formula & system & method & closest Nb-F distance [Å] & d(Nb–N) [Å] \\
\hline
gaseous NbF5(NCMe)⁻ & doublet, in loosely held pieces, anion of: (acetonitrile)pentafluoroniobium & ωB97X-D3(BJ) & 1.886 & 6.397 \\